DFT results

HSE run on CdZn3S2Se2 in No. 38 finished: formation energy = -0.86 eV/atom
PET-MAD-S 1.6+D3(BJ) (machine-learned potential) run on AgAuIn2Te4 in No. 42 finished: shear modulus (Hill average) = 12.61 GPa, Young's modulus (Hill average) = 31.53 GPa, highest zone-centre vibration of the computed cell = 207.6 cm⁻¹, energy of mixing from AuInTe2 and AgInTe2 in the I-42m structure = -2.594 meV/atom, Poisson's ratio (Hill average) = 0.250, longitudinal speed of sound in a polycrystal = 2.393 km/s
GGA-PBEsol run on Na4Ba3SrAs4 in No. 215 finished: volume = 32.9 Å³/atom
LDA run on Ti2Ag in No. 139, -1% uniaxial deformation along [100] (remark: without LO-TO splitting) finished: highest zone-center phonon frequency = 294 cm-1
r²SCAN run on Pb5C3Ge2 in I-4m2 finished: calculated band gap = 0.00 eV
GGA-PBEsol run on Ga5PAs3Sb in No. 160 (remark: doubtful: two programs disagree under PBEsol) finished: lattice thermal conductivity along the c axis at 300 K = 12.83 W/(m K)
BLYP run on InGaBAlSb4 in No. 6 finished: volume = 30.6 Å³/atom
PET-OMat-S (machine-learned potential) run on RbSbTe2 in No. 166 finished: volume = 38.4 Å³/atom